Simulation summary

Al1 As2 In4 P3 (space group Cm), neutral In_As defect (site 2 of 2), 30-atom cell by DFT (PBEsol) (remark: doubtful: the moment doesn't fit the electron count, so bands are partly filled on this k-mesh) -> net spin moment of the cell 0.667 μB, largest spin moment on one atom 0.057 μB
lead(II) iodide (PbI2) (space group P63mc), freestanding sheet, 4 layers by PBE+D3(BJ) -> electron affinity 3.8 eV
In1 O3 Sc1 (space group R3c) by DFT (PBE) -> volume 13 Å³ per atom
Hf2 S4 Te2 Zr1 (space group C2/m) by PET-OMAD-S+D3(BJ) (machine-learned potential) -> elastic Debye temperature 240.2 K
Al1 C4 Nb6 Si1 (space group P-6m2), B_C defect (site 2 of 2), 1 in 16 by DFT (PBEsol) -> lattice constant a 3.112 Å, lattice constant c 18.61 Å, mean distance from the doped site to its 6 nearest neighbours 2.234 Å, change in volume per atom 0.330 %
L10 PdPt (space group P4/mmm) by EAM (force field) -> bulk modulus 269 GPa
rock-salt NaF (space group Fm-3m) by DFT (PBE) -> lattice constant a 4.696 Å, density 2.694 g/cm³, mean distance to the nearest neighbour 2.348 Å, mean distance from F to its 6 nearest neighbours 2.348 Å [expt.: a = 4.619 Å (villiaumite), density 2.8 g/cm³ (villiaumite, from specific gravity)]
O8 Sc1 Ta2 Y1 (space group P2) by r2SCAN meta-GGA (remark: doubtful) -> mean electron mass 1.89 electron masses
Al1 Au1 (space group P21/m), (010) surface plane, 5.2 Å film by DFT-LDA -> density of states within about 0.4 eV of the Fermi level 0.316 states/eV per atom
Br1 Co1 S1 (space group Pmmn), freestanding sheet, 1 layer by WC (remark: doubtful: it includes the strain energy of another functional's geometry) -> energy of formation -0.6 eV per atom
MgZn5O6 (space group R3) by r2SCAN meta-GGA -> energy of formation -1.9 eV per atom
Os (space group P63/mmc), neutral C interstitial, 36-atom cell, from the pure elements by LAK (remark: doubtful: it includes the strain energy of another functional's geometry) -> defect formation energy 3.7 eV